First-principles data

Compound & Space group & System & Method & Remark & Result \\
\hline
clean Si(001)-2×1, strained by −1.5% in its plane & - & reaction SiH3CH3(g) → SiH2CH3* + H* (dissociative adsorption) at the two atoms of one dimer (bare Si and bare Si), 2.29 nm² cell & RPBE//r2SCAN+rVV10 & not checked against measurements & adsorption energy prior to reaction, negative for binding -0.05 eV; energy change on going from the separated reactants to the product -1.61 eV \\
alpha-quartz SiO2 & P3221 & C on Si's site next to Ge on Si's site, charge -1, spin 1/2, about C1 symmetry, nucleus: C with 4 O at 1.32 to 1.42 Å, part of the defect, 2.9 Å from the atom with the most spin & r2SCAN on HSE06 geometries & this charge is never the stable one; in a test radical the isotropic part was over 25% off the all-electron value & ¹³C Fermi contact term a -7.72 MHz; ¹³C anisotropic hyperfine parameter b (A∥ = a + 2b) 1.51 MHz \\